Compound & Symmetry & Case & Functional & Volume [Å³ per atom] \\
\hline
PbSn$_{2}$S$_{3}$ & P$\bar{3}$m1 & uniaxially strained by -2.25% along [1$\bar{1}$00] & MACE-MPA-0 (machine-learned potential) & 25.6 \\
Ga$_{3}$B$_{2}$Sb$_{5}$ & I$\bar{4}$m2 & - & PET-OMat-S (machine-learned potential) & 24.9 \\
ZrNbSiGe & Pmmm & biaxially strained by +0.5% in the (100) plane & PBEsol & 17.1 \\
HfTiCSi & Pm & biaxially strained by +2% in the (100) plane & PBEsol & 14.2 \\